At the DFT-HSE06 level, the complex formed by a silicon atom occupying a gallium lattice site and a vacant indium site in monoclinic indium gallium zinc oxide InGaZnO4 (P2/m, no. 10) (Ga and Zn ordered in rows, charge -1, spin 1/2, on the In site with 6 O at a mean 2.19 Å, about C1 symmetry, nucleus: Si with 4 O at 1.62 to 1.68 Å, part of the defect, 3.82 Å from the atom with the most spin) shows an integrated spin magnetization in the atom's Voronoi volume of 0.000 electrons.
According to rev-vdW-DF2, the breakup of surface-bound CHC into adsorbed CH and a C adatom on the (0001) face of ruthenium already carrying 3.9 nitrogen atoms per square nanometer (simulation cell of 1.02 nm² in the surface plane) (remark: this method missed its lab check on clean surfaces' barriers; the layer rearranges into a higher form than its reference, and a lower one may exist; the search may have missed a lower arrangement of the layer) has an Ea from the adsorbed reactant of 1.20 eV, a reverse Ea relative to isolated adsorbed products of 0.87 eV and a ΔEa,app (covered − clean), with gas-phase reference states of 0.94 eV.
According to r²SCAN on HSE06 geometries, the complex formed by a phosphorus atom occupying a silicon lattice site and a hydrogen interstitial defect in quartz (SiO2) (P3221, no. 154) (charge +1, spin 1/2, about C1 symmetry, nucleus: Si with 4 O at 1.59 to 1.68 Å, 2.83 Å from the atom with the most spin) (remark: this charge is never the stable one; the isotropic part lacks core polarization) has an A_iso(²⁹Si) of 3.25 MHz and an A_dip(²⁹Si) (A∥ = A_iso + 2A_dip) of -0.74 MHz.
At the r²SCAN ΔSCF on r²SCAN+rVV10 geometries level, a Si atom (bonded to O and 3 C) of intact adsorbed SiMe3(OMe) on hydroxylated monoclinic HfO2(-111), with 2.3 terminal OH and 2.3 bridging OH per nm² (coverage 0.76 per nm²) (remark: its lab check passed, but had no case like this; at best metastable, as a reacted form is lower) shows a BE(Si 2p3/2) relative to E_vac of the surface prior to adsorption (single-line experimental calibration) of 106.56 eV.